Simulation summary

We ran r2SCAN on tetragonal KRb₂TeH in P4/mmm (+2% uniaxial strain along [100]) and found that its energy relative to the unstrained structure is 1.309 meV per atom and its uniaxial stress (tension positive) is 0.615 GPa. When ReB2-type ruthenium diboride in P6₃/mmc (+2% uniaxial strain along [0001], other dimensions held) is calculated with r2SCAN, the energy relative to the unstrained structure is 9.190 meV per atom and the uniaxial stress (tension positive) is 16.26 GPa. We ran MACE-MPA-0 (machine-learned potential) on tetragonal SnCd₃Se₄ in I-42m (-1% uniaxial strain along [100]) and found that its energy relative to the unstrained structure is 0.126 meV per atom and its uniaxial stress (tension positive) is -0.121 GPa. We ran mBEEF on rhombohedral GeSiC₂ in R3m (+2.4% shear strain between [1-100] and [0001]) and found that its energy relative to the unstrained structure is 1.318 meV per atom and its tangential stress is 2.724 GPa. When Ga2AlNP2 in I-4m2 (-1.5% uniaxial strain along [001]) is calculated with MS-PBEl, the energy relative to the unstrained structure is 1.300 meV per atom and the uniaxial stress (tension positive) is -1.827 GPa. When tetragonal Al₃P₂As in I-4m2 (+3% biaxial strain in the (001) plane, other dimensions held) is calculated with r2SCAN+D4, the energy relative to the unstrained structure is 22.01 meV per atom and the avg. in-plane stress (+ = tension) is 5.275 GPa. When tetragonal barium tungstate (-2% biaxial strain in the (001) plane) is calculated with PBEsol, the energy relative to the unstrained structure is 4.788 meV per atom and the avg. in-plane stress (+ = tension) is -2.391 GPa. When orthorhombic Mo₂YLaN₆ in Amm2 (-1.5% biaxial strain in the (010) plane) is calculated with PBEsol, the energy relative to the unstrained structure is 4.113 meV per atom and the avg. in-plane stress (+ = tension) is -3.120 GPa. We ran r2SCAN on rhombohedral TlRb₂NaF₆ in R-3 (-2.25% biaxial strain in the (0001) plane, other dimensions held) and found that its energy relative to the unstrained structure is 5.512 meV per atom and its avg. in-plane stress (+ = tension) is -2.459 GPa. We ran r2SCAN+D4 on tetragonal CuNaC₂ in P4/mmm (+1% biaxial strain in the (110) plane) and found that its energy relative to the unstrained structure is 2.584 meV per atom and its avg. in-plane stress (+ = tension) is 2.403 GPa. When monoclinic lead sesquioxide in P2₁/c (+1% uniaxial strain along [100]) is calculated with r2SCAN+rVV10, the energy relative to the unstrained structure is 0.566 meV per atom and the uniaxial stress (tension positive) is 1.176 GPa. When rhombohedral AgMgCl₃ in R-3 (+1.5% biaxial strain in the (0001) plane) is calculated with r2SCAN, the energy relative to the unstrained structure is 1.974 meV per atom and the avg. in-plane stress (+ = tension) is 0.952 GPa. When rhombohedral PbSi₃Ge₄ in R3m (-1.5% biaxial strain in the (0001) plane) is calculated with PET-MAD-S 1.6 (machine-learned potential), the energy relative to the unstrained structure is 4.609 meV per atom and the avg. in-plane stress (+ = tension) is -2.102 GPa. When tetragonal ZnMgO₂ in I4₁/amd (-0.75% biaxial strain in the (001) plane) is calculated with r2SCAN, the energy relative to the unstrained structure is 1.020 meV per atom and the avg. in-plane stress (+ = tension) is -2.234 GPa. We ran MEAM (force field) on D022 VNi3 in I4/mmm (-1.5% biaxial strain in the (001) plane) and found that its energy relative to the unstrained structure is 6.651 meV per atom and its avg. in-plane stress (+ = tension) is -6.243 GPa. We ran PET-OMat-S+D3(BJ) (machine-learned potential) on rhombohedral Cd₃Mg₂S₃Te₂ in R3m (-1.6% uniaxial strain along [11-20]) and found that its energy relative to the unstrained structure is 0.956 meV per atom and its uniaxial stress (tension positive) is -0.678 GPa. When rhombohedral Zn₄MgS₄Se in R3m (+3% biaxial strain in the (0001) plane) is calculated with PBEsol, the energy relative to the unstrained structure is 15.01 meV per atom and the avg. in-plane stress (+ = tension) is 3.771 GPa. When alpha-titanium (+1.5% biaxial strain in the (10-10) plane, other dimensions held) is calculated with PET-OMAD-S (machine-learned potential), the energy relative to the unstrained structure is 5.723 meV per atom and the avg. in-plane stress (+ = tension) is 3.840 GPa. When rhombohedral GaCdAsS in R3m (+2% biaxial strain in the (0001) plane, other dimensions held) is calculated with r2SCAN, the energy relative to the unstrained structure is 8.164 meV per atom and the avg. in-plane stress (+ = tension) is 2.811 GPa. We ran r2SCAN on ScInSe2 in P63/mmc (+1% biaxial strain in the (0001) plane) and found that its energy relative to the unstrained structure is 1.426 meV per atom and its avg. in-plane stress (+ = tension) is 0.887 GPa. When 3R-ZIS (+0.5% biaxial strain in the (0001) plane) is calculated with rVV10, the energy relative to the unstrained structure is 0.420 meV per atom and the avg. in-plane stress (+ = tension) is 0.558 GPa. We ran PET-OMat-S (machine-learned potential) on tetragonal Hg₄MgSe₄Te in I-4m2 (+2.4% biaxial strain in the (001) plane) and found that its energy relative to the unstrained structure is 4.061 meV per atom and its avg. in-plane stress (+ = tension) is 0.855 GPa. We ran rigid-ion Morse (force field) on ilmenite-type calcium stannate (-3% uniaxial strain along [11-20]) and found that its energy relative to the unstrained structure is 6.592 meV per atom and its uniaxial stress (tension positive) is -5.115 GPa. When orthorhombic TiNa₂K₂Te₄ in C222 (+2% biaxial strain in the (100) plane, other dimensions held) is calculated with r2SCAN, the energy relative to the unstrained structure is 1.628 meV per atom and the avg. in-plane stress (+ = tension) is 0.309 GPa.